First-principles data

According to DFT-HSE06, sodamide (P4_222, tetragonal) has a calculated bandgap of 3.43 eV.
At the DFT-r2SCAN level, Mn5P2Te2 (P-3m1, trigonal) shows an energy advantage of parallel spin alignment over the best alternative arrangement of -298 meV per magnetic atom.
At the DFT-r2SCAN level, Th6GdCe2 (I4mm, tetragonal) shows a B0 of 39 GPa.
According to DFT-r2SCAN, Fe5Na2O8 (P-4, tetragonal) has a mean atomic volume of 13.3 A^3/atom.
At the DFT-r2SCAN level, lithium aluminum telluride (P3m1, trigonal) shows a heat of formation of -0.71 eV atom⁻¹.
According to G0W0 from r2SCAN, before the exciton, caesium dichlorobromide (Pnma, orthorhombic) has a calculated G0W0 band gap without excitonic effects of 5.46 eV.
According to r2SCAN+U, chromium difluoride (Immm, orthorhombic) has a heat of formation of -2.63 eV atom⁻¹. Experimentally, CrF2 (P21/c) has a formation enthalpy of -186.3 kcal/mol (298 K).
At the a study of an altermagnet's splitting in HSE06 (with r2SCAN+U's k-mesh correction) level, Mn2MgCl6 (Pnnm, orthorhombic) shows an average altermagnetic spin splitting (HSE06) of 0.082 eV.
According to DFT-r2SCAN, quaternary Heusler AlCoFeV has a maximum local moment m_max of 1.51 μB, a magnetization of 0.00 T, an abs((N_↑ − N_↓)/(N_↑ + N_↓)) at EF of 0.0 % and an energy advantage of parallel spin alignment over the best alternative arrangement of -77 meV per magnetic atom.
According to DFT-r2SCAN, NiV2Sb6 (I4/m, tetragonal) has a crystallographic density Dx of 8.03 g cm⁻³, a formation energy ΔEcp relative to the most competing phases of 180 meV per atom, a cohesive energy of the solid of 3.24 eV atom⁻¹ and a N(EF) of 0.68 per eV per atom.
According to DFT-r2SCAN, Nb4BC4 (P3m1, trigonal) has a heat of formation of -0.39 eV atom⁻¹.
According to DFT-r2SCAN, Sr2CO6S (Pm, monoclinic) has a heat of formation of -2.39 eV atom⁻¹.